COOH adsorbate on the Al/Rh-terminated RhAl(110) facet | rev-vdW-DF2 | shortest interfacial O–Al bond, adsorbate O to surface Al 1.90 Å | shortest interfacial C–Rh bond, adsorbate C to surface Rh 2.02 Å | shortest interfacial C–Al bond, adsorbate C to surface Al 2.50 Å | largest O-C bond length inside the adsorbate 1.33 Å | intramolecular O–H bond length of the adsorbed species 0.98 Å
OH adsorbate on the Al/Ni-terminated NiAl(110) facet | rev-vdW-DF2 | shortest interfacial O–Al bond, adsorbate O to surface Al 1.95 Å | intramolecular O–H bond length of the adsorbed species 0.98 Å
acetone adsorbed on amorphous Al2O3 with 7.2 OH per nm², coverage 0.90 per nm², intact | r2SCAN+rVV10 (remark: one small patch, and a learned potential made the glass; the surface is metastable, as it has a lower form) | closest bonding distance of adsorbate O to surface Al 1.95 Å | largest C-C bond length change upon adsorption -0.032 Å | largest Δd(C-O) on adsorption 0.026 Å | largest Δd(C-H) on adsorption 0.012 Å
OH on clean Al(111), undissociated, 0.91 molecules/nm² | rev-vdW-DF2 | closest bonding distance of adsorbate O to surface Al 2.06 Å
OSiO(ads) on Al3Ta(110) with Al termination | rev-vdW-DF2 | shortest interfacial O–Al bond, adsorbate O to surface Al 1.83 Å | shortest interfacial Si–Ta bond, adsorbate Si to surface Ta 2.52 Å | shortest interfacial Si–Al bond, adsorbate Si to surface Al 2.57 Å | intramolecular O–Si bond length of the adsorbed species 1.63 Å
CF2C(O)CC(CF3)O adsorbed on Al-terminated θ-CuAl2(001) | rev-vdW-DF2 | shortest interfacial O–Al bond, adsorbate O to surface Al 1.80 Å | shortest interfacial C–Al bond, adsorbate C to surface Al 2.00 Å | largest O-C bond length inside the adsorbate 1.52 Å | longest C-C bond length in the adsorbate 1.52 Å | largest C-F bond length inside the adsorbate 1.38 Å